DFT results

Crystal	Functional	Remark	Calculated Tauc gap energy E_T [eV]	Optical constant n at 633 nm
amorphous Si74Na20Ba6 oxide	r2SCAN with HSE06's shift	a learned potential made the glass	6.21	1.504